DFT results

| Compound | Symmetry | Method | Shear modulus of elasticity [GPa] | Elastic modulus (E) [GPa] |
|---|---|---|---|---|
| Ga₃O₃N | #44 | DFT-r2SCAN | 103 | 266 |
| Bi₃Al₅O₁₂ | #230 | DFT-r2SCAN | 88 | 225 |
| Sr₇CoTi₆Ir₂O₂₄ | #8 | DFT-r2SCAN | 86 | 221 |
| orthorhombic SrSnO3 | Pnma | r2SCAN+rVV10 | 86 | 221 |
| YCuIn | P-62m | r2SCAN+rVV10 | 47 | 119 |
| Ca₂CrNbO₆ | #14 | DFT-PBEsol | 99 | 252 |
| Hg₁₆Cd₁₅AuO₁₆Se₁₆ | #1 | DFT-r2SCAN | 13 | 37 |
| LiEu2Zn | P4/mmm | r2SCAN+rVV10 | 17 | 41 |